DFT results

Compound, System, Functional, Remark, Result
amorphous phase of TiO2, "reaction Ti-O + H2 → Ti-H + H-O of one molecule with one Ti-O bond, at one 2.22 Å bond picked as typical, with the attacked Ti bonded to 6 O, and the leaving O to 4 Ti at angles of 101°, 109° and 141° to the bond, at the transition state", r2SCAN+rVV10, a learned potential made the glass; other bonds change too; reducing the cations instead may be far more favourable, attacked-Ti Bader charge 2.22 e; net Bader charge on the departing O -1.19 e; atoms-in-molecules (AIM) net charge of the molecule's attacking hydrogen -0.41 e; atoms-in-molecules (AIM) net charge of the transferred hydrogen 0.41 e
amorphous phase of TiSi2O6, "reaction Ti-O + H2O → Ti-OH + H-O of one molecule with one Ti-O bond, at one 1.79 Å bond picked as typical, with the attacked Ti bonded to 4 O, and the leaving O to 1 Si and 1 Ti at an angle of 165° to the bond, before the molecule comes", r2SCAN+rVV10, a learned potential made the glass, attacked-Ti Bader charge 2.28 e; net Bader charge on the departing O -1.39 e